* CoNiCuAl₃ (space group P4mm), (110) face, thickness t = 8.1 Å: r²SCAN (remark: doubtful: it includes the strain energy of another functional's geometry) surface formation energy 1.77 J m⁻²